| Compound | Space group | Case | Method | Result | measured |
|---|---|---|---|---|---|
| Al32F | P-43m | nonmagnetic calculation | DFT (r2SCAN) | density 2.80 g/cm³; cohesive energy 3.58 eV/atom; states at Fermi level 0.395 per eV per atom | - |
| Ag2SiO3 | P212121 | - | DFT (r2SCAN) | density 6.01 g/cm³; energy above competing phases 13 meV/atom; cohesive energy 4.71 eV/atom | density = 6.07 g/cm³ (orthorhombic) |
| Y5Li3S8 | R-3m | - | r2SCAN+rVV10 | density 3.70 g/cm³; energy above competing phases 5 meV/atom; cohesive energy 5.39 eV/atom; states at Fermi level 0.21 per eV per atom | - |
| V6Ta7 | R-3m | - | DFT (r2SCAN) | density 12.56 g/cm³; energy above competing phases 38 meV/atom; cohesive energy 6.50 eV/atom; states at Fermi level 1.09 per eV per atom | - |
| NbPdSi | Pnma | - | DFT (r2SCAN) | density 8.36 g/cm³; energy above competing phases -19 meV/atom; cohesive energy 5.78 eV/atom; states at Fermi level 0.55 per eV per atom | - |
| Ti3Cr2Ca3O12 | Ia-3d | - | r2SCAN+U | density 3.85 g/cm³; energy above competing phases 21 meV/atom | - |
| Y5GeS4 | I4/m | - | r2SCAN+rVV10 | density 4.91 g/cm³; energy above competing phases 1 meV/atom; cohesive energy 5.93 eV/atom; states at Fermi level 0.34 per eV per atom | - |
| Fe3CoGa | R-3m | - | DFT (r2SCAN) | density 8.33 g/cm³; energy above competing phases 38 meV/atom; cohesive energy 4.45 eV/atom; states at Fermi level 0.58 per eV per atom | - |
| ScKTe2 | R-3m | - | r2SCAN+rVV10 | density 4.41 g/cm³; energy above competing phases -85 meV/atom; cohesive energy 4.02 eV/atom | - |
| Ni6La2Ca | P6/mmm | - | DFT (r2SCAN) | density 6.63 g/cm³; energy above competing phases 45 meV/atom; cohesive energy 4.40 eV/atom; states at Fermi level 0.37 per eV per atom | - |
| tritantalum pentanitride | Cmcm | - | DFT (r2SCAN) | density 9.95 g/cm³; energy above competing phases -114 meV/atom; cohesive energy 7.25 eV/atom | density = 9.85 g/cm³ |
| Pb2IBrF2 | P4mm | - | optB86b-vdW | density 7.54 g/cm³; energy above competing phases 4 meV/atom | - |
| In3Hg | P63/mmc | - | r2SCAN+rVV10 | density 8.94 g/cm³; energy above competing phases 37 meV/atom; cohesive energy 2.15 eV/atom; states at Fermi level 0.43 per eV per atom | - |
| Ta2TiSe4 | C2/m | - | DFT-PBEsol | density 9.03 g/cm³; energy above competing phases 49 meV/atom; states at Fermi level 0.47 per eV per atom | - |
| Al3PtNd | I4mm | - | DFT (r2SCAN) | density 7.05 g/cm³; energy above competing phases 4 meV/atom; states at Fermi level 0.43 per eV per atom | - |
| AgLa2N | Cmcm | - | r2SCANh | density 7.27 g/cm³; energy above competing phases 32 meV/atom | - |
| MoTiC2 | R-3m | - | DFT (r2SCAN) | density 6.85 g/cm³; energy above competing phases 108 meV/atom; cohesive energy 6.90 eV/atom; states at Fermi level 0.31 per eV per atom | - |
| wurtzite-derived magnesium germanium nitride | - | - | DFT (r2SCAN) | density 4.41 g/cm³; energy above competing phases -257 meV/atom; cohesive energy 4.51 eV/atom | density = 4.41 g/cm³ (X-ray density, X-ray powder diffraction) |
| La3SbO7 | Cmcm | - | r2SCAN+rVV10 | density 6.61 g/cm³; energy above competing phases -82 meV/atom; cohesive energy 6.44 eV/atom | - |
| Pt2La2O7 | Fd-3m | - | DFT (r2SCAN) | density 8.85 g/cm³; cohesive energy 5.66 eV/atom | - |
| In3Se4 | R-3m | - | r2SCAN+rVV10 | density 6.22 g/cm³; energy above competing phases 11 meV/atom; cohesive energy 3.34 eV/atom; states at Fermi level 0.14 per eV per atom | - |
| Ta5C4 | I4/m | - | DFT (r2SCAN) | density 14.53 g/cm³; energy above competing phases 24 meV/atom; cohesive energy 8.46 eV/atom; states at Fermi level 0.31 per eV per atom | - |
| Co3Th7 | P63mc | - | DFT (r2SCAN) | density 11.84 g/cm³; energy above competing phases -10 meV/atom; cohesive energy 5.72 eV/atom; states at Fermi level 1.11 per eV per atom | - |
| Rb3Br2Cl | I4/mmm | - | r2SCAN+rVV10 | density 3.25 g/cm³; energy above competing phases 10 meV/atom; cohesive energy 3.20 eV/atom | - |